Relaxed structures from a DFT study of Cu(dmap)2 adsorbed on Al-terminated θ-CuAl2(001) precovered with 2.7 C2H5 per nm²

They can include metastable forms and reference structures, such as a clean host or a free molecule. Learned potentials proposed many of the starting structures, and made any amorphous part.

A slab (Al80C10Cu30H25), relaxed in rev-vdW-DF2 with the first 60 atoms held:
145
Lattice="13.5152 0 0 0 13.5152 0 0 0 25" pbc="T T F"
Al 2.275 0.068 6
Al 5.474 0.428 6
Al 13.447 2.275 6
Al 3.131 2.635 6
Al 7.681 2.771 6
Al 10.88 3.131 6
Al 5.338 4.978 6
Al 8.537 5.338 6
Al 13.087 5.474 6
Al 2.771 5.834 6
Al 10.744 7.681 6
Al 0.428 8.041 6
Al 4.978 8.177 6
Al 8.177 8.537 6
Al 2.635 10.384 6
Al 5.834 10.744 6
Al 10.384 10.88 6
Al 0.068 11.24 6
Al 8.041 13.087 6
Al 11.24 13.447 6
Cu 0 0 7.218
Cu 9.461 1.352 7.218
Cu 5.406 2.703 7.218
Cu 1.352 4.055 7.218
Cu 10.812 5.406 7.218
Cu 6.758 6.758 7.218
Cu 2.703 8.109 7.218
Cu 12.164 9.461 7.218
Cu 8.109 10.812 7.218
Cu 4.055 12.164 7.218
Al 3.987 0.924 8.435
Al 7.186 1.284 8.435
Al 11.736 1.419 8.435
Al 1.419 1.779 8.435
Al 9.393 3.627 8.435
Al 12.591 3.987 8.435
Al 3.627 4.122 8.435
Al 6.826 4.482 8.435
Al 1.284 6.33 8.435
Al 4.482 6.69 8.435
Al 9.033 6.826 8.435
Al 12.232 7.186 8.435
Al 6.69 9.033 8.435
Al 9.889 9.393 8.435
Al 0.924 9.529 8.435
Al 4.122 9.889 8.435
Al 12.096 11.736 8.435
Al 1.779 12.096 8.435
Al 6.33 12.232 8.435
Al 9.529 12.591 8.435
Cu 0 0 9.653
Cu 9.461 1.352 9.653
Cu 5.406 2.703 9.653
Cu 1.352 4.055 9.653
Cu 10.812 5.406 9.653
Cu 6.758 6.758 9.653
Cu 2.703 8.109 9.653
Cu 12.164 9.461 9.653
Cu 8.109 10.812 9.653
Cu 4.055 12.164 9.653
Al 10.934 3.087 10.739
Al 7.97 13.086 10.749
Al 5.417 0.426 10.83
Al 13.488 2.242 10.829
Al 7.674 2.753 10.839
Al 5.331 4.956 10.82
Al 8.526 5.3 10.808
Al 13.104 5.514 10.8
Al 2.794 5.815 10.791
Al 10.741 7.69 10.81
Al 4.984 8.227 10.79
Al 8.202 8.529 10.8
Al 2.611 10.393 10.788
Al 10.41 10.934 10.782
Al 0.089 11.238 10.796
Al 2.276 0.07 10.94
Al 3.111 2.567 10.864
Al 0.445 8.091 10.89
Al 5.834 10.795 10.886
Al 11.276 13.49 10.894
Cu 9.491 1.337 12.123
Cu 1.331 4.013 12.116
Cu 10.79 5.41 12.104
Cu 6.761 6.738 12.113
Cu 2.674 8.111 12.131
Cu 12.199 9.445 12.133
Cu 8.082 10.803 12.109
Cu 0.008 0.033 12.207
Cu 5.385 2.65 12.161
Cu 4.068 12.172 12.168
Al 12.398 3.787 12.941
Al 7.199 1.006 12.977
Al 6.585 9.011 13.018
Al 1.701 11.837 13.018
Al 9.569 12.522 13.018
Al 9.359 3.616 13.067
Al 3.632 4.186 13.061
Al 6.871 4.453 13.095
Al 1.26 6.29 13.06
Al 4.474 6.671 13.074
Al 9.051 6.899 13.071
Al 12.283 7.128 13.06
Al 9.9 9.397 13.079
Al 4.086 9.87 13.091
Al 12.088 11.692 13.085
Al 4.549 0.693 13.501
Al 0.808 2.002 13.521
Al 0.856 9.288 13.533
Al 6.319 11.913 13.55
Al 11.564 1.157 13.575
C 4.231 0.653 15.483
C 1.145 2.291 15.484
H 0.748 4.448 15.535
C 0.761 9.116 15.54
C 6.595 11.507 15.517
C 11.243 0.928 15.559
H 2.231 2.39 15.626
H 6.85 10.436 15.607
H 2.232 13.26 15.565
H 9.216 1.754 15.677
H 3.555 12.103 15.74
H 8.674 12.193 15.661
H 3.966 1.665 15.828
H 0.6 8.065 15.833
H 10.932 13.405 15.765
H 5.232 0.457 15.906
H 10.493 2.959 15.936
H 1.768 9.392 15.906
H 12.198 9.727 15.869
H 13.354 11.076 15.891
H 0.845 1.386 16.037
H 12.867 3.454 15.995
C 3.237 13.125 15.998
H 12.214 1.06 16.067
C 10.212 1.907 16.127
C 0.449 3.526 16.064
H 5.646 11.636 16.061
H 7.484 13.433 16.097
C 13.216 10.017 16.179
C 7.698 12.353 16.159
H 0.701 3.67 17.129
H 3.121 13.166 17.095
H 10.093 1.803 17.22
H 7.847 12.109 17.225
H 13.243 9.982 17.282
